r²SCAN gives KAgSiF6 (P312) a lowest optical phonon at the zone centre (negative if imaginary) of -34.78 cm⁻¹, a mean electronic relative permittivity of 1.940, a long-wavelength refractive index (mean over directions) of 1.393 and a birefringence (extraordinary less ordinary index) of -0.046.

PBEsol predicts that tetragonal BeNa2SiSe4 (I-4, no. 82) has a formation energy of -0.81 eV per atom.

r²SCAN gives rock-salt BaO a computed band gap of 2.38 eV. Experiment gives BaO (Fm-3m) a band gap of 4.2 eV (single crystal).

HSE06 gives tetragonal AuBiO4 (I-4, no. 82) a computed smallest direct gap of 2.527 eV.

PBEsol predicts that CaZrO3 (R-3) has a static dielectric constant of 15.0. In the lab, CaZrO3 (perovskite, Pnma) shows a static permittivity of 28 (ceramic, approximate).

HSE03 predicts that hexagonal ZrO has a density of states within about 0.2 eV of the Fermi level of 0.021 states/eV per atom.

SevenNet-l3i5 (machine-learned potential) gives monoclinic LuNbO4 (C2/m, no. 12) a volume of 15.1 Å³ per atom.

PBEsol gives orthorhombic Sc3GaN4 (Cmmm, no. 65) a bulk modulus of 211 GPa.